{"formula": "TmPtSb", "sg": "F-43m", "case": "Te on Sb's site", "xc": "HSE06", "remark": "4f levels left out", "trap level Et − Ev (1+/0) [eV]": 0.61, "trap depth Ec − Et (1+/0) [eV]": 0.00}
{"formula": "calcium scandium oxide (CaSc2O4)", "sg": "Fd-3m, cubic", "case": "Sc on the Ca site, growth conditions giving the lowest defect formation energy", "xc": "r²SCAN with HSE06 band edges", "remark": "further charges may be stable", "E_form at the VBM (q = +1) [eV]": -4.62}
{"formula": "indium(II) telluride (InTe)", "sg": "C2/m, monoclinic", "xc": "r²SCAN+rVV10", "χ (monolayer) [eV]": 3.52, "layer thickness between outermost atomic planes [Å]": 6.11, "layer-to-layer distance in the crystal [Å]": 7.70, "minimum interatomic separation between neighbouring layers [Å]": 3.91}
{"formula": "ordered AlAs0.5P0.5", "sg": "P-4m2, tetragonal", "case": "substitutional O on the As site", "xc": "r²SCAN with HSE06 band edges", "number of unpaired electrons in the +1 charge state": 0.00, "number of unpaired electrons in the 0 charge state": 1, "number of unpaired electrons in the -1 charge state": 0.00}
{"formula": "zirconium orthosilicate (ZrSiO4)", "sg": "I41/amd, tetragonal", "case": "substitutional Al on the Si site neighboring substitutional Al on the Si site", "xc": "HSE06", "remark": "Al_Si–Al_Si(+2) can rearrange into a lower defect; the host may rearrange around Al_Si–Al_Si(+2); shallow levels aren't counted", "upper limit of the stable charge-state range [e]": 2}
{"formula": "Ba2GeSe4(010) surface", "sg": "P21/m, monoclinic", "case": "outermost layer Se, subsurface Ba2GeSe2", "xc": "r²SCAN+rVV10", "surface energy per unit area [J m-2]": 0.44}
{"formula": "LaPt2Sb2(100) surface", "sg": "P21/m, monoclinic", "case": "outermost layer Sb, subsurface LaPtSb", "xc": "r²SCAN", "work function Φ [eV]": 4.06}
{"formula": "B1 calcium sulphide", "case": "substitutional F on the S site, growth conditions giving the lowest defect formation energy", "xc": "r²SCAN with HSE06 band edges", "E_form at the VBM (q = +1) [eV]": -2.12, "E_form at the VBM (q = 0) [eV]": 1.25}
{"formula": "Al2SiTe(101) surface", "sg": "I-42d, tetragonal", "case": "outermost layer half a layer of Al, subsurface Te", "xc": "r²SCAN+rVV10", "filled surface-state position with respect to the VB maximum [eV]": 0.31, "E_CBM − ESS (lowest unoccupied surface state) [eV]": 0.26, "mean tensile surface stress (τ11 + τ22)/2 [N/m]": 2.2}
{"formula": "w-aluminium nitride", "case": "substitutional Ti on the Al site neighboring substitutional S on the N site", "xc": "HSE06", "trap level Et − Ev (2+/1+) [eV]": 2.57, "trap depth Ec − Et (2+/1+) [eV]": 3.03, "trap level Et − Ev (1+/0) [eV]": 4.01, "trap depth Ec − Et (1+/0) [eV]": 1.58}
{"formula": "InSb2S4Cl", "sg": "C2/m", "case": "In vacancy", "xc": "r²SCAN+rVV10 with HSE06 band edges", "remark": "further charges may be stable", "PL FWHM (300 K, electron capture, initial charge +2) [eV]": 0.47}
{"formula": "KTaOBr4", "sg": "C2, monoclinic", "xc": "r²SCAN+rVV10", "heat of formation [eV atom⁻¹]": -1.76}